Sr2CaTe3 (space group P-3m1) by evGW0@r²SCAN => theoretical bandgap 3.30 eV
intermetallic Pd5Sn (space group C2/m, monoclinic), ε_biax = -3% in the (010) plane by DFT-HSE06 => theoretical bandgap 0.00 eV
NaCuHgSnSe4 (space group I-4) by PBEsol+U (remark: doubtful: the gap is so narrow that the bands may be crossed or inverted) => theoretical bandgap 0.10 eV
AgAl3As2Se2 (space group P-4m2, tetragonal) by MS0 => theoretical bandgap 1.68 eV